First-principles data

OH-terminated amorphous SiO2 (4.1 OH nm⁻²), band of the bend of OH bonded to Si (mixed with the Si-O stretch of OH bonded to Si; motion of the slab's own bonds; the highest in wavenumber of 3 such; 2 modes per cell) at the reacting site before the step O-H* + O-Si(nPr)Cl2* → (O)2Si(nPr)Cl* + HCl (earlier: Si(nPr)Cl3 binds at O-H and loses Cl as HCl), cell area 1.5 nm²
functional: r²SCAN+rVV10
remark: such values missed their lab check in r2SCAN+rVV10; one small patch, and a learned potential made the glass
harmonic vibrational frequency (intensity-weighted average): 1041 cm^-1
harmonic wavenumber with deuterium substituted for hydrogen: 931 cm^-1